We ran r2SCAN on Zr substituting for Sc in ScRh2Pt in P4/mmm (1 in 8) and found that its a is 3.949 Å, its c-axis length is 3.881 Å, its average distance from the dopant site to its 12 nearest neighbors is 2.783 Å and its relative change in mean atomic volume is 0.343 %.
When a film, in (010) orientation, of AlGaN2 (ca. 8 Å thick) is calculated with LDA, the CBM depth below vacuum is 3.52 eV.
We ran HSE06 on GeIn2O6Zn in R3, #146 and found that its calculated widest DOS gap near the Fermi level EF is 3.236 eV and its calculated HOMO-LUMO gap is 3.236 eV.
When Cd3MgSe3Te in P3m1, #156 is calculated with HSE06, the average volume per atom is 29.9 Å3/atom.
We ran HSE06 on Heusler GaPd2Sc (110) (15.6 Å thick film) and found that its electronic DOS in a window of about ±0.2 eV centered on the Fermi energy is 0.421 states/eV per atom.
When Al5CuY3 (10-10) in P-62m, #189 (18.1 Å thick film) is calculated with PBEsol, the specific surface energy is 1.41 J/m^2.
We ran LDA on CS5Y5 (100) in C2/m, #12 (11.5 Å thick film) and found that its E_vac − EF is 3.75 eV.
When a 2D form of S4SnTa in C2/m, #12 (3-layer-thick film) is calculated with rVV10, the avg. NN distance rNN is 2.503 Å, the geometric thickness (center to center of the outermost atoms) is 14.38 Å and the mean spacing of neighbouring layers is 5.725 Å.
When substitutional Ag on the Ir site in Al3IrTi2 in P63/mmc, #194 (sublattice concentration 1/6) is calculated with r2SCAN, the a is 5.165 Å, the c-axis length is 8.123 Å, the average distance from the dopant site to its 6 nearest neighbors is 2.587 Å and the relative change in mean atomic volume is 0.909 %.
We ran r2SCAN+D3(BJ)-ATM on a neutral vacancy on the H sublattice in Cl2HLa in R3m, #160 (28-atom supercell) and found that its calculated widest DOS gap near the Fermi level EF is 3.133 eV and its calculated HOMO-LUMO gap is 1.165 eV.
When the (110) surface of MgTb in Pm-3m (8.0 Å film) is calculated with r2SCAN, the specific surface energy is 0.75 J/m^2.
We ran r2SCAN on substitutional C on the N site (site 5 of 5) in Ga2In3N8Sc3 in C2/m, #12 (sublattice concentration 1/24) and found that its calculated widest DOS gap near the Fermi level EF is 0.937 eV and its calculated HOMO-LUMO gap is 0.483 eV.